Simulation summary

| crystal | system | functional | result |
|---|---|---|---|
| the transition state of the gas-phase protolysis In(CH3)3 + CH3CH(CH3)OH → In(CH3CH(CH3)O)(CH3)2 + CH4 | singlet path | ωB97X-D3(BJ) | incipient H–C bond distance 1.44 Å; H–C Mayer bond order (forming bond) 0.47 |
| the reactant complex of the gas-phase reaction Hf(MeCp)2(CH3)2 + Si(OH)(CH3)(OSiH3)2 → Hf(OSi(CH3)(OSiH3)2)(MeCp)2(CH3) + CH4 | singlet; second reactant: a molecular model of a silanol beside a methyl; surface modeled: a low-k organosilicate | ωB97X-D3(BJ) | d(H–C) for the bond formed by the reaction 2.12 Å; H–C Mayer BO (bond made in the reaction) 0.12 |
| transition state of the gas-phase protolysis Rh(EtCp)(chd) + HCOOH → Rh(HCOO)(chd) + EtCpH | singlet path; EtCpH: 1-ethylcyclopentadiene, chd: 1,3-cyclohexadiene | ωB97X-D3(BJ) | incipient H–C bond distance 1.40 Å; H–C Mayer bond order (forming bond) 0.44 |
| transition state of the gas-phase protolysis MoCp2Cl2 + HI → MoCpCl2I + CpH | step 2 of 2 on the triplet surface | ωB97X-D3(BJ) | d(H–C) for the bond formed by the reaction 1.10 Å; H–C Mayer BO (bond made in the reaction) 0.92 |